First-principles data

r2SCAN+SOC gives HfC2 in P6/mmm a N(E) within ~0.2 eV of EF of 0.262 states/eV per atom and a Fermi velocity averaged over the Fermi surface of 9.282 10⁵ m/s.
HISS predicts that Ti2Rh4Ni2B in I4/mmm, #139 has a N(E) within ~0.2 eV of EF of 0.449 states/eV per atom.
hybrid DFT (HSE06) gives ZrZnSn in P63/mmc, #194 a N(E) within ~0.2 eV of EF of 0.677 states/eV per atom.
WC gives In in R-3m, #166 a N(E) within ~0.2 eV of EF of 0.520 states/eV per atom.
DFT-PBEsol gives YMgRh2Ge2 in P-3m1 a N(E) within ~0.2 eV of EF of 0.435 states/eV per atom, a VRH shear modulus G of 56.92 GPa, an E_Hill of 146.9 GPa, a single-crystal elastic constant C11 of 231.0 GPa, a single-crystal elastic constant C12 of 95.36 GPa and a single-crystal elastic constant C13 of 65.92 GPa.
WC predicts that Sr2AuAl in R3m has a N(E) within ~0.2 eV of EF of 0.874 states/eV per atom and a Fermi velocity averaged over the Fermi surface of 3.536 10⁵ m/s.
DFT (r2SCAN) predicts that Y3IrAg2 in P-3m1, #164 has a N(E) within ~0.2 eV of EF of 0.650 states/eV per atom, a direction-averaged ωp of 4.814 eV, a free-carrier plasma energy in the ab plane of 4.835 eV, a Drude plasma energy ħω_p along the c axis of 4.772 eV, an orientation-averaged ρλ product of 11.97 10⁻¹⁶ Ω m² and an ab-plane ρ × λ of 11.65 10⁻¹⁶ Ω m².
HISS gives BaMgAg2Si in I-4m2 a N(E) within ~0.2 eV of EF of 0.271 states/eV per atom.
BLYP gives Ir2CuZn4 in Cmmm, #65 a N(E) within ~0.2 eV of EF of 0.240 states/eV per atom.
DFT-PBEsol predicts that Zr5Cd in Cmmm, #65 (remark: doubtful: the average over energy may be far from the value at the Fermi level itself, and can even change the other way) has a N(E) within ~0.2 eV of EF of 1.119 states/eV per atom.
DFT-PBEsol gives Cu3O in P-31m, #162 (at a pressure of 6 GPa) a N(E) within ~0.2 eV of EF of 0.230 states/eV per atom.
hybrid DFT (HSE06) predicts that HfNi6Ga in P4/mmm, #123 has a N(E) within ~0.2 eV of EF of 0.495 states/eV per atom.